{"formula": "h-BN", "xc": "PBE", "calculated Eg [eV]": 3.51, "observed": "band gap 6.1 eV (h-BN)"}
{"formula": "trigonal Sn4Ge2SeTe5", "sg": "P3m1", "xc": "SevenNet-0 (machine-learned potential)", "lowest optical-branch frequency at the BZ center (negative for an imaginary mode) [cm^-1]": 14.93}
{"formula": "ZrPtS4", "sg": "P2/m", "case": "+1.5% biaxial strain in the (100) plane", "xc": "r²SCAN+D3(BJ)", "atomic volume [Å^3/atom]": 20.9}
{"formula": "rutile MgF2", "sg": "P42/mnm", "case": "on the lattice of CoF2", "xc": "r²SCAN", "GH [GPa]": 51.08, "Hill-averaged Young's modulus [GPa]": 126.1, "elastic modulus C11 [GPa]": 119.0, "elastic modulus C12 [GPa]": 67.49, "elastic modulus C13 [GPa]": 44.36, "observed": "unstrained MgF2 (P42/mnm): shear modulus 53.9 GPa, Young's modulus 142 GPa (polycrystal, 293 K, hot pressed), C11 138 GPa (single crystal), C12 88 GPa (single crystal), C13 62 GPa (single crystal)"}
{"formula": "trigonal Cd2ZnS3", "sg": "P3m1", "xc": "PBEsol", "lattice parameter along the a axis [Å]": 4.000, "c [Å]": 9.909, "D_calc [g cm⁻³]": 4.674, "mean NN distance [Å]": 2.421}
{"formula": "nevskite (BiSe)", "sg": "P-3m1", "case": "+1% biaxial strain in the (0001) plane", "xc": "r²SCAN+D3(BJ)", "strain energy [meV atom⁻¹]": 1.449, "average in-plane stress (tensile positive) [GPa]": 0.778}
{"formula": "tetragonal ZnHgS2", "sg": "P-4m2", "xc": "PBE", "bulk modulus B [GPa]": 59}
{"formula": "TiO2", "sg": "P6222", "xc": "revPBE", "remark": "doubtful", "harmonic average of the effective mass of holes over crystal directions [mₑ]": 1.696, "observed": "TiO2 (anatase, I41/amd): hole mass 0.8 m_e (298 K)"}